Calculated properties

oxygen vacancy with incorporated fluorine near the interface between amorphous Al2O3 and the amorphous In3GaZn2O8 beneath it (in the amorphous Al2O3, 2.2 Å away from interface 1) was studied in HSE06 (remark: one site in one model; a nearby site is lower; a lower state of another sort isn't counted; a lower structure may be missing; not checked against measurements), where its binding energy relative to interstitial F 4.8 Å into amorphous Al2O3, bound positive, Fermi level at the amorphous In3GaZn2O8 valence band edge equals 2.22 eV, its binding energy relative to interstitial F 4.8 Å into amorphous Al2O3, bound positive, midgap Fermi level of amorphous In3GaZn2O8 equals 2.22 eV and its E_b (positive if bound) vs. interstitial F 4.8 Å into amorphous Al2O3, E_F at the conduction band minimum of amorphous In3GaZn2O8 equals 2.22 eV.